Calculated properties

| formula | system | functional | remark | lower bound on the orders of magnitude by which uptake is faster on Ru(0001) than on SiO2 at 150 °C | lower bound on the orders of magnitude by which uptake is faster on Ru(0001) than on SiO2 at 250 °C | upper limit of the common logarithm of the uptake rate on Ru(0001) divided by that on SiO2, 150 °C | upper limit of the common logarithm of the uptake rate on Ru(0001) divided by that on SiO2, 250 °C |
|---|---|---|---|---|---|---|---|
| bare Ru(0001) versus amorphous SiO2 with 4.1 OH per nm² | initial uptake of (1,3-cyclohexadiene)(p-cymene)ruthenium after the inhibitor bis(dimethylamino)dimethylsilane (100 Pa; a layer with a one-molecule gap in each cell wherever it stays), precursor at 10 Pa | transition-state theory on rev-vdW-DF2//r2SCAN+rVV10 (no better than guessing on published processes) | this method missed its lab check on sticking probabilities; first steps on ideal surfaces, not a film's selectivity; one patch of a glass that a learned potential made; the limits are for a further step that takes 1 s or no time; the slab has a lower form; this approach missed its lab check on selectivity; uptake on Ru(0001) is rough; uptake on SiO2 is rough | 2.9 | 2.5 | 15.2 | 15.0 |